First-principles data

LAK on r2SCAN geometries gives a Ga atom (bonded to 4 O at 1.84 to 1.86 Å) in amorphous InGaZnO4 with a low mass density of 5.24 g cm⁻³ (sample 6, generated by quenching, no defect introduced) (remark: such values missed their lab check; a learned potential made the glass) a ⁷¹Ga C_Q of 10.5 MHz.